First-principles data

Compound & Symmetry & System & Method & Remark & E − E_bulk per atom at 0 K [eV atom⁻¹] & Excess energy normalized by the nominal surface area at 0 K [J/m²] \\
\hline
Al₂Cu & I4/mcm, #140 & freestanding [110]-oriented nanowire, 0.95 nm in diameter,, Al₂₈Cu₁₄ per period, 42 atoms in total & PBEsol on rescaled r2SCAN geometries & not checked against measurements & 0.556 & 1.47 \\
Al & Fm-3m, #225 & isolated 0.71 nm thick (110) slab, number of atomic layers N = 5 & r2SCAN meta-GGA & not checked against measurements & 0.303 & 1.08 \\
AlPt & P2₁3, #198 & freestanding [110]-oriented nanowire, 1.5 nm in diameter,, Al₄₂Pt₄₂ per period, 84 atoms in total & RPBE on rescaled r2SCAN geometries & not checked against measurements & 0.407 & 1.64 \\
RuSi & Pm-3m & free-standing 0.82 nm thick (110) film, 4 atomic layers & RPBE on rescaled r2SCAN geometries & not checked against measurements & 0.283 & 1.47 \\